DFT results

formula; symmetry; theory; −ε_1/ε_2 at 1550 nm; 1550 nm reflectivity [%]; reflectance contrast between polarisations at 1550 nm [points]
Bi3Sb; R3m, No. 160; r²SCAN; 0.00; 74; 10